DFT results

At the HISS level, Cl on O's site in cubic Y2O3 (Ia-3) (net spin 1 μB at charge 0 and 2 μB at charge -1) (remark: such values missed their lab check) shows a vertical optical ionization energy, electron to the conduction band, initial charge state -1 of 1.97 eV.
At the r²SCAN level, Ga-site Sb in zinc-blende GaP (F-43m) (spin magnetic moments of 0 and 1 μB in charge states 0 and -1, respectively) (remark: one charge would lose its carrier to a band; such energies were too low in their lab check) shows a vertical optical ionization energy, electron to the conduction band, initial charge state -1 of 0.28 eV and a classical (Franck-Condon) emission energy for radiative hole capture at charge -1 of 1.57 eV.
According to HSE06, Si on Hf's site in HfO2 (Pca21) (net spin 0 μB at charge 0 and 1 μB at charge -1, in a metastable form at charge 0) (remark: such energies were too low in their lab check) has a vertical optical ionization energy, electron to the conduction band, initial charge state -1 of 3.27 eV and a classical (Franck-Condon) emission energy for radiative hole capture at charge -1 of 2.81 eV.
At the r²SCAN level, Si-site Tc in α-quartz SiO2 (spin magnetic moments of 3 and 4 μB in charge states -2 and -3, respectively, metastable in charge state -2) (remark: an unsure charge correction; such energies were too low in their lab check) shows a vertical optical ionization energy, electron to the conduction band, initial charge state -3 of 1.45 eV and a classical (Franck-Condon) emission energy for radiative hole capture at charge -3 of 5.16 eV.
At the HISS level, an interstitial H atom in cubic ZnTe (spin magnetic moments of 1 and 0 μB in charge states 0 and -1, respectively) (remark: one charge is never the lowest (negative U); such values missed their lab check) shows a vertical valence-band-to-defect transition energy, initial charge 0 of 2.62 eV.
At the HSE06 level, a pair made of Ga-site Ca and a missing Ga atom in monoclinic Ga2O3 (at Ga sites with 4 O neighbors (average 1.84 Å) and 6 O neighbors (average 2.00 Å), spin moment 1 μB in the +1 charge state and 2 μB in the 0 charge state) (remark: the same atoms are lower as another defect; the spin is unsure; may be a broken-symmetry spin state; the host also self-traps holes; such energies were too low in their lab check) shows a vertical valence-band-to-defect transition energy, initial charge +1 of 2.37 eV.
At the DD-r2SCAN level, O-site F in bromellite (BeO) (spin magnetic moments of 0 and 1 μB in charge states -1 and -2, respectively) (remark: one charge is never the lowest (negative U); such values missed their lab check) shows a vertical optical ionization energy, electron to the conduction band, initial charge state -2 of 3.10 eV and a classical (Franck-Condon) emission energy for radiative hole capture at charge -2 of 8.62 eV.
According to r²SCAN, a pair made of C-site Cl and an interstitial H atom in 4H-SiC (C(h) site, total magnetization 0 μ_B (q = 0) and 1 μ_B (q = -1)) (remark: a lower electronic state was found; depends on the cell's size; such energies were too low in their lab check) has a vertical optical ionization energy, electron to the conduction band, initial charge state -1 of 0.62 eV and a classical (Franck-Condon) emission energy for radiative hole capture at charge -1 of 1.99 eV.
At the HSE06 level, a pair made of N-site F and Ga-site Ge in wurtzite GaN (spin magnetic moments of 0 and 1 μB in charge states +3 and +2, respectively) (remark: one charge is never the lowest (negative U); the pair isn't bound at some charges; such energies were too low in their lab check) shows a vertical optical ionization energy, electron to the conduction band, initial charge state +2 of 3.12 eV and a classical (Franck-Condon) emission energy for radiative hole capture at charge +2 of 0.10 eV.
According to DD-r2SCAN, substitutional Pd in diamond-cubic Ge (spin magnetic moments of 1 and 0 μB in charge states -1 and -2, respectively) (remark: the spin is unsure; such values missed their lab check) has a vertical optical ionization energy, electron to the conduction band, initial charge state -2 of 0.15 eV and a classical (Franck-Condon) emission energy for radiative hole capture at charge -2 of 0.56 eV.
According to DD-r2SCAN, Hf-site Al in HfZrO4 (Pc) (spin magnetic moments of 2 and 1 μB in charge states +1 and 0, respectively) (remark: the same atoms are lower as another defect; the host also self-traps holes; such values missed their lab check) has a vertical valence-band-to-defect transition energy, initial charge +1 of 2.50 eV.
According to r²SCAN, interstitial H in alpha-quartz GeO2 (P3121) (net spin 1 μB at charge 0 and 0 μB at charge -1) (remark: one charge is never the lowest (negative U); such energies were too low in their lab check) has a vertical optical ionization energy, electron to the conduction band, initial charge state -1 of 3.10 eV and a classical (Franck-Condon) emission energy for radiative hole capture at charge -1 of 1.12 eV.
According to HISS, Ti-site Tc in tetragonal SrTiO3 (I4/mcm) (spin magnetic moments of 3 and 2 μB in charge states 0 and -1, respectively) (remark: depends on the cell's size; may include a distortion of the host itself; such values missed their lab check) has a vertical optical ionization energy, electron to the conduction band, initial charge state -1 of 1.11 eV and a classical (Franck-Condon) emission energy for radiative hole capture at charge -1 of 2.95 eV.
According to HSE06, O on Sb's site in zinc-blende GaSb (F-43m) (net spin 1 μB at charge 0 and 0 μB at charge -1, in a metastable form at charge -1) (remark: one charge is never the lowest (negative U); such energies were too low in their lab check) has a vertical optical ionization energy, electron to the conduction band, initial charge state -1 of 0.60 eV, a classical (Franck-Condon) emission energy for radiative hole capture at charge -1 of 0.17 eV and a vertical valence-band-to-defect transition energy, initial charge 0 of 0.75 eV.
At the HSE06 level, Al-site P in wurtzite AlN (spin magnetic moments of 0 and 1 μB in charge states +2 and +1, respectively) (remark: one charge is never the lowest (negative U); such energies were too low in their lab check) shows a vertical optical ionization energy, electron to the conduction band, initial charge state +1 of 2.78 eV and a classical (Franck-Condon) emission energy for radiative hole capture at charge +1 of 2.81 eV.
At the HISS level, a pair made of substitutional Al and an interstitial H atom in cubic diamond (C) (spin magnetic moments of 0 and 1 μB in charge states 0 and -1, respectively) (remark: the pair isn't bound at some charges; such values missed their lab check) shows a vertical optical ionization energy, electron to the conduction band, initial charge state -1 of 3.20 eV and a classical (Franck-Condon) emission energy for radiative hole capture at charge -1 of 2.82 eV.
At the HSE06 level, a pair made of In-site Sn and a missing O atom in c-In2O3 (In site surrounded by 6 O atoms averaging 2.19 Å away, m_tot(q = +3) = 0 μB, m_tot(q = +2) = 1 μB) (remark: one charge is never the lowest (negative U); the pair isn't bound at some charges; such energies were too low in their lab check) shows a vertical optical ionization energy, electron to the conduction band, initial charge state +2 of 0.98 eV.
At the DD-r2SCAN level, Os on Mg's site in MgO (Fm-3m) (net spin 0 μB at charge 0 and 1 μB at charge -1) (remark: such values missed their lab check) shows a vertical optical ionization energy, electron to the conduction band, initial charge state -1 of 2.97 eV and a classical (Franck-Condon) emission energy for radiative hole capture at charge -1 of 5.65 eV.
At the r²SCAN level, S-site Cl in molybdenite (MoS2) (P63/mmc) (spin magnetic moments of 0 and 1 μB in charge states +1 and 0, respectively) (remark: such energies were too low in their lab check) shows a vertical optical ionization energy, electron to the conduction band, initial charge state 0 of 0.52 eV and a classical (Franck-Condon) emission energy for radiative hole capture at charge 0 of 0.47 eV.
At the r²SCAN level, interstitial C in monoclinic ZrO2 (P21/c) (net spin 1 μB at charge -3 and 0 μB at charge -4, in a metastable form at charge -4) (remark: one charge is never the lowest (negative U); the same atoms are lower as another defect; such energies were too low in their lab check) shows a vertical optical ionization energy, electron to the conduction band, initial charge state -4 of 1.94 eV.
At the DD-r2SCAN level, N on Si's site next to interstitial O in diamond cubic Si (Fd-3m) (net spin 1 μB at charge 0 and 0 μB at charge -1) (remark: such values missed their lab check) shows a vertical optical ionization energy, electron to the conduction band, initial charge state -1 of 0.44 eV and a classical (Franck-Condon) emission energy for radiative hole capture at charge -1 of 0.71 eV.
According to DD-r2SCAN, a pair made of N-site C and an interstitial H atom in beta-Si3N4 (on N bonded to 3 Si at 1.74 Å on average, magnetization 1 μB per cell at charge -1 and 0 μB per cell at charge -2, not the lowest-energy form at charge -1) (remark: one charge is never the lowest (negative U); the pair isn't bound at some charges; such values missed their lab check) has a vertical optical ionization energy, electron to the conduction band, initial charge state -2 of 4.62 eV and a classical (Franck-Condon) emission energy for radiative hole capture at charge -2 of 2.33 eV.
According to HSE06, a vacancy of F in CaF2 (Fm-3m) (net spin 1 μB at charge 0 and 0 μB at charge -1) (remark: such energies were too low in their lab check) has a vertical optical ionization energy, electron to the conduction band, initial charge state -1 of 2.18 eV and a classical (Franck-Condon) emission energy for radiative hole capture at charge -1 of 7.26 eV.
At the HSE06 level, Ti-site Sc in anatase TiO2 (spin magnetic moments of 0 and 1 μB in charge states +1 and 0, respectively) (remark: the same atoms are lower as another defect; the spin is unsure; may be a broken-symmetry spin state; the host also self-traps holes; such energies were too low in their lab check) shows a vertical valence-band-to-defect transition energy, initial charge +1 of 2.16 eV.
At the r²SCAN level, a Se-on-Zn antisite defect in zinc-blende ZnSe (spin magnetic moments of 0 and 1 μB in charge states 0 and -1, respectively) (remark: a lower electronic state was found; such energies were too low in their lab check) shows a vertical optical ionization energy, electron to the conduction band, initial charge state -1 of 1.28 eV and a classical (Franck-Condon) emission energy for radiative hole capture at charge -1 of 0.60 eV.
At the HSE06 level, Si on B's site in h-BN (P63/mmc) (net spin 0 μB at charge +1 and 1 μB at charge 0) (remark: such energies were too low in their lab check) shows a vertical optical ionization energy, electron to the conduction band, initial charge state 0 of 3.90 eV and a classical (Franck-Condon) emission energy for radiative hole capture at charge 0 of 1.64 eV.
According to DD-r2SCAN, a native Al interstitial in sapphire (Al2O3) (spin magnetic moments of 0 and 1 μB in charge states -1 and -2, respectively, metastable in charge state -1) (remark: a lower electronic state was found; such values missed their lab check) has a vertical optical ionization energy, electron to the conduction band, initial charge state -2 of 3.71 eV and a classical (Franck-Condon) emission energy for radiative hole capture at charge -2 of 6.44 eV.
According to HSE06, Cr on Cd's site in zinc-blende CdTe (F-43m) (net spin 4 μB at charge 0 and 5 μB at charge -1) (remark: such energies were too low in their lab check) has a vertical optical ionization energy, electron to the conduction band, initial charge state -1 of 0.33 eV and a classical (Franck-Condon) emission energy for radiative hole capture at charge -1 of 1.18 eV.